DFT results

Q: What does r2SCAN meta-GGA give for AgCu2Ga (F-43m) (on the lattice of AgCu2Al)?
A: The average DOS within approximately ±0.2 eV of the Fermi level is 0.253 states/eV per atom and the mean magnitude of the group velocity on the Fermi surface is 12.82 10⁵ m/s.

Q: What does DFT (PBE) give for PbTi2HfO6 (P4/mmm)?
A: The average DOS within approximately ±0.2 eV of the Fermi level is 0.295 states/eV per atom.

Task: estimate the DFT (PBE) result for HfRuN2 (P4/mmm).
Answer: average DOS within approximately ±0.2 eV of the Fermi level 0.671 states/eV per atom, mean magnitude of the group velocity on the Fermi surface 3.368 10⁵ m/s, spin polarization around the Fermi energy -39.11 % and maximum site-projected spin moment 0.480 μB

Task: estimate the PBE+D3(BJ) result for ZrTeSe (P3m1).
Answer: average DOS within approximately ±0.2 eV of the Fermi level 0.257 states/eV per atom and mean magnitude of the group velocity on the Fermi surface 4.282 10⁵ m/s

Task: estimate the r2SCAN meta-GGA result for NiAgIr2 (P4mm).
Answer: average DOS within approximately ±0.2 eV of the Fermi level 0.951 states/eV per atom and mean magnitude of the group velocity on the Fermi surface 3.172 10⁵ m/s

Task: estimate the r2SCAN meta-GGA result for FeCoB (Ima2).
Answer: average DOS within approximately ±0.2 eV of the Fermi level 0.485 states/eV per atom, spin polarization around the Fermi energy -52.96 % and maximum site-projected spin moment 2.419 μB

Q: What does DFT (PBEsol) give for RuIr (P-3m1)?
A: The average DOS within approximately ±0.2 eV of the Fermi level is 0.859 states/eV per atom, the mean magnitude of the group velocity on the Fermi surface is 5.318 10⁵ m/s, the direction-averaged ωp is 7.962 eV, the ħω_p,ab is 8.392 eV, the Drude plasma energy ħω_p along the c axis is 7.024 eV and the ⟨ρλ⟩ (orientational average) is 5.170 10⁻¹⁶ Ω m².

Task: estimate the DFT (PBE) result for FeB-type MnB (Pnma) (-1% uniaxial strain along [100]).
Answer: average DOS within approximately ±0.2 eV of the Fermi level 0.496 states/eV per atom, spin polarization around the Fermi energy 26.79 %, maximum site-projected spin moment 1.921 μB, E(ε) − E(0) 0.921 meV atom⁻¹ and axial stress under uniaxial loading (tensile positive) -3.369 GPa

Task: estimate the DFT (PBE) result for ZrWMo2N4 (P-3m1) (-1% biaxial strain in the (11-20) plane) (remark: doubtful: the k-mesh, or the interpolation on it, may be too coarse).
Answer: average DOS within approximately ±0.2 eV of the Fermi level 0.392 states/eV per atom

Task: estimate the PBE+D3(BJ)+SOC result for Sn2CGe (P-4m2) (at 2 GPa).
Answer: average DOS within approximately ±0.2 eV of the Fermi level 0.160 states/eV per atom and mean magnitude of the group velocity on the Fermi surface 3.693 10⁵ m/s

Q: What does DFT (PBEsol) give for Cr3NbN4 (P4/mmm)?
A: The average DOS within approximately ±0.2 eV of the Fermi level is 0.660 states/eV per atom, the spin polarization around the Fermi energy is 44.45 % and the maximum site-projected spin moment is 2.361 μB.

Q: What does DFT (PBE) give for Zr4Ge3Sn (P3m1)?
A: The average DOS within approximately ±0.2 eV of the Fermi level is 0.635 states/eV per atom.

Task: estimate the PBE+D3(BJ) result for gallium(II) sulfide (GaS) (Fm-3m).
Answer: average DOS within approximately ±0.2 eV of the Fermi level 0.416 states/eV per atom and mean magnitude of the group velocity on the Fermi surface 8.739 10⁵ m/s

Task: estimate the r2SCAN meta-GGA result for HfPtSe4 (C2/m) (remark: doubtful).
Answer: average DOS within approximately ±0.2 eV of the Fermi level 0.066 states/eV per atom

Task: estimate the DFT (PBE) result for Y2Ni3AsCl (R3m).
Answer: average DOS within approximately ±0.2 eV of the Fermi level 0.582 states/eV per atom

Task: estimate the LDA+U result for LaAl2TiO6 (P3m1).
Answer: average DOS within approximately ±0.2 eV of the Fermi level 0.224 states/eV per atom